DFT results

We ran MACE-MPA-0+D3(BJ) (machine-learned potential) on trigonal ordered W0.75Mo0.25S1.75Se0.25 in #156 (-1% biaxial strain in the (0001) plane) and found that its energy relative to the unstrained cell is 3.661 meV/atom and its mean in-plane stress, positive in tension is -3.272 GPa.

When tetragonal magnesium dichloride in #136 (+2% biaxial strain in the (001) plane, other dimensions held) is calculated with PBE+D3, the hole mass (harmonic mean over directions) is 1.609 m_e, the energy relative to the unstrained cell is 4.694 meV/atom and the mean in-plane stress, positive in tension is 1.567 GPa.

We ran GGA-PBEsol on K5Sr2As3 in I4/mmm (remark: doubtful: it includes the strain energy of another functional's geometry) and found that its formation energy is -0.67 eV per atom.

We ran PBE+D4 on Sb2OTe2 in P4/nmm (remark: doubtful) and found that its density of states within about 0.2 eV of the Fermi level is 0.087 states/eV per atom.